## YCo2Zn4 in I4/mmm, #139
r²SCAN results
largest spin magnetic moment in an atom-centered sphere: 1.81 μ_B

## Ni4RhCu4 in I4/mmm, #139
r²SCAN results
g(EF): 0.99 per eV per atom

## Ca2C2H in C2/c, #15
r²SCAN results
real part of the dielectric function at 633 nm: 1.8
ε2 at 633 nm: 2.2

## K2PbZrTe4 in P2/m, #10
r2SCAN+rVV10 results
splitting of the top two valence bands: 0.25 eV